First-principles data

| Formula | Space group | Case | Theory | Remark | Result | expt. |
|---|---|---|---|---|---|---|
| titanium nitride(1 1 0) surface | - | slab thickness = 10.4 Å | PW91 | - | DOS near E$_F$ (about ±0.2 eV) 0.450 states/eV per atom | - |
| NbTa3O8 | C2/m | - | DFT (PBE) | - | DOS near E$_F$ (about ±0.4 eV) 0.409 states/eV per atom | - |
| LiBSe2 | P3m1 | - | PET-MAD-S 1.6 (machine-learned potential) | - | mean atomic volume 18 Å3/atom | - |
| MgZnO2 | R-3m | (10-10) surface, 4.4 Å film | PBE+D3 | - | E$_{vac}$ − E$_{VBM}$ 4.1 eV | - |
| Nb$_2$MnSi$_6$ | C222 | - | DFT (PBE) | - | E$_{form}$ -0.4 eV atom⁻¹ | - |
| VGe$_2$As | R3m | 2D slab, 3-layer | DFT (LDA) | - | DOS near E$_F$ (about ±0.2 eV) 0.582 states/eV per atom | - |
| ordered Hf$_{0.5}$Zr$_{0.5}$O$_2$(1 1 0) surface | I4$_1$/a | slab thickness = 7.1 Å | vdW-DF-cx | - | E$_{vac}$ − E$_{VBM}$ 5.7 eV | - |
| yttrium niobate | P2/c | - | DFT (PBEsol) | without LO-TO splitting | ω$_{max}$(Γ) 794 cm⁻¹ | YNbO4 (M fergusonite (monoclinic), C2/c): highest zone-centre phonon = 832 cm⁻¹ (Raman-active modes only, Raman spectroscopy) |